DFT results

Q: What does rev-vdW-DF2 give for N2O adsorbed on the (111) surface of Rh precovered with 2.5 Me-amd per nm² (1.57 nm² cell, Me-amd: N,N'-dimethylacetamidinate)?
A: The shortest adsorbate-to-substrate N–Rh bond distance is 2.00 Å, the shortest adsorbate-to-substrate O–Rh bond distance is 2.06 Å, the r(N–N) within the adsorbate is 1.21 Å and the length of the N–O bond in the adsorbed state is 1.36 Å.